{"formula": "Y2Ni2Cu3 (100) surface", "sg": "C2/m", "case": "8.8 Å thick film", "xc": "r2SCAN+rVV10", "surface energy [J m-2]": 1.38}
{"formula": "Ba4MgIn (110) surface", "sg": "P4/mmm", "case": "9.0 Å thick film", "xc": "HSEsol+SOC", "remark": "doubtful: it includes the strain energy of another functional's geometry", "surface energy [J m-2]": 0.42}
{"formula": "Nb5Ir4Pd (110) surface", "sg": "P4/mmm", "case": "6.0 Å thick film", "xc": "SevenNet-0 (machine-learned potential)", "surface energy [J m-2]": 1.89}
{"formula": "Sc2FeAl4Ge2 (100) surface", "sg": "I4/mmm", "case": "4.0 Å thick film", "xc": "PET-OMat-S (machine-learned potential)", "surface energy [J m-2]": 1.40}
{"formula": "Cu3SbTe4 (010) surface", "sg": "Pmn21", "case": "14.6 Å thick film", "xc": "PET-MAD-S 1.6 (machine-learned potential)", "surface energy [J m-2]": 0.25}
{"formula": "Cu2GeS3 (100) surface", "sg": "Cmc21", "case": "11.0 Å thick film", "xc": "r2SCAN", "surface energy [J m-2]": 0.29}
{"formula": "TiAgIn (100) surface", "sg": "C2/m", "case": "14.3 Å thick film", "xc": "PBEsol", "surface energy [J m-2]": 1.35}
{"formula": "Zr3RhN (110) surface", "sg": "Cmcm", "case": "6.2 Å thick film", "xc": "r2SCAN", "surface energy [J m-2]": 2.02}
{"formula": "CoNi2Cu", "sg": "I4/mmm", "case": "(100) surface, 3.5 Å film", "xc": "r2SCAN", "surface energy [J m-2]": 2.18}
{"formula": "LuB2C", "sg": "Pbam", "case": "(100) surface, 13.3 Å film", "xc": "SG4", "remark": "doubtful: it includes the strain energy of another functional's geometry", "surface energy [J m-2]": 2.90}
{"formula": "WB2 (10-11) surface", "sg": "R-3m", "case": "12.3 Å thick film", "xc": "r2SCAN+SOC", "surface energy [J m-2]": 2.91}
{"formula": "RbAg3Se2", "sg": "C2/m", "case": "(110) surface, 8.3 Å film", "xc": "MACE-MPA-0 (machine-learned potential)", "surface energy [J m-2]": 0.26}
{"formula": "Hf4AuS8 (001) surface", "sg": "F-43m", "case": "10.4 Å thick film", "xc": "r2SCAN", "remark": "doubtful: it includes the strain energy of another functional's geometry", "surface energy [J m-2]": 0.39}
{"formula": "CoPt3Ni2 (010) surface", "sg": "C2/m", "case": "8.0 Å thick film", "xc": "HSE06", "remark": "doubtful: it includes the strain energy of another functional's geometry", "surface energy [J m-2]": 1.91}
{"formula": "Mo3Ru2Ni", "sg": "P-6m2", "case": "(11-20) surface, 8.2 Å film", "xc": "MACE-MPA-0 (machine-learned potential)", "surface energy [J m-2]": 2.68}
{"formula": "FePd2Ni6", "sg": "C2/m", "case": "(001) surface, 10.8 Å film", "xc": "PET-OMat-S (machine-learned potential)", "surface energy [J m-2]": 1.84}